Computed values

At the r2SCAN level, Cl replacing Al at the (112)[1-10] STGB in θ-CuAl2 (substituting for Al 0.8 Å from the boundary plane, one solute atom per 0.83 nm²) (remark: not checked against measurements; the solute relaxes over 1 Å off that site) shows a bulk-to-segregation-site energy difference for the solute, substitutional in bulk CuAl2 as reference (negative = exothermic segregation) of -0.80 eV.